Compound; Space group; Theory; Incompressibility [GPa]
Mg₃Ga₃N₅; P-1, #2; DFT (r2SCAN); 74
In4(P2S6)3; P21/c; r²SCAN+rVV10; 28
TaMo₅; C2/m, #12; DFT (r2SCAN); 262
Lu2ReIr3; P63/mmc; DFT (r2SCAN); 228